AuMgYO3 [P6_3mc] by DFT-r2SCAN => computed lowest direct bandgap 3.16 eV
CuMg4O5 [I4/m] by r2SCAN+U => total magnetic moment per atom 0.00 Bohr magnetons per atom
Ir3Pt2P2 [R-3m] by r2SCAN+rVV10 => volume per atom 14.8 Å^3/atom
Ni2SeS [Pbcm] by r2SCAN+rVV10 => volume per atom 14.9 Å^3/atom